InGaZnO4 with an amorphous structure, reaction In-O + H2S → In-SH + H-O of one molecule with one In-O bond, for one 2.19 Å bond chosen as representative, with 6 O around the In under attack and 4 In around the leaving O, at 108°, 112° and 139° to the bond; PBE0-D3(BJ) on r2SCAN+rVV10 geometries (remark: barely checked against measurements; a learned potential made the glass; other bonds change too; probably about 0.2 eV too low, to judge by coupled cluster on molecules; the search is unsure in glasses with a metal; the attacked bond doesn't fully break); transition-state energy (relative to the free gas and the empty glass) 2.52 eV; activation barrier (from the molecule's lowest state beside the bond) 0.31 eV
hydrogen-terminated silicon (100)-(2×1) with one hydrogen atom at each end of every dimer, band of the O-C stretch of CH3 bonded to O (mixed with the C-C stretch of CH2 bonded to C and Si; 3 modes per cell) at the reacting site after the step Si-H* + Si(nPr)(OMe)3 → Si-Si(nPr)(OMe)2* + MeOH, supercell cross-section 1.2 nm²; DFT (PBEsol) (remark: not checked against measurements; the product may have lower forms; rough, from few k-points); infrared intensity (per cell, summed over both in-plane directions) 590 km/mol
atomic N on the stepped Rh(211) surface, the most weakly bound atom of an adsorbed layer of 9.9 N atoms/nm² (7 per cell), with the others left on the surface, most stable site; rev-vdW-DF2 (remark: metastable, as a structure with two adatoms bonded lies lower); height of N above the clean surface's top atoms -0.25 Å; distance from N to the nearest Rh 1.92 Å; distance from N to the nearest other N of the layer 2.71 Å; Bader charge of N -0.71 e
clean GaN(10-10), O atom (bonded to C, and to Ga of the surface) of intact adsorbed CoCp(CO)2, at a coverage of 1.01/nm²; r2SCAN ΔSCF on r2SCAN+rVV10 geometries (remark: not checked against measurements); core-level O 1s binding-energy shift (relative to O bonded to C in gaseous CoCp(CO)2) -2.22 eV; initial-state part of the O 1s shift (relative to O bonded to C in gaseous CoCp(CO)2) -0.43 eV; final-state (screening) part of the O 1s shift (relative to O bonded to C in gaseous CoCp(CO)2) -1.79 eV